Computed values

| formula | system | method | remark | Si-O distance at the transition state (a bond that the reaction forms) [Å] | O-H distance at the transition state (a bond that the reaction forms) [Å] | scissile O–H bond length in the transition structure [Å] | scissile Si–O bond length in the transition structure [Å] | lower bound on the imaginary frequency of the transition state [cm-1] |
|---|---|---|---|---|---|---|---|---|
| amorphous SiO2 surface with 1.4 free OH/nm² | etch step (*O)SiF3 + H2O(g) → *OH + SiF3(OH)(g) (H2O breaking the last Si-O back bond; once the site has reacted with 2 HF), at the Si that starts bonded to F at 1.56, F at 1.57, F at 1.58 and O at 1.59 Å, whose 1.59 Å bond breaks, 1.45 nm² cell | r2SCAN+rVV10 | one patch of a glass that a learned potential made; one site of one small amorphous model; the surface is metastable, as it has a lower form | 1.69 | 1.26 | 1.16 | 2.00 | 1020 |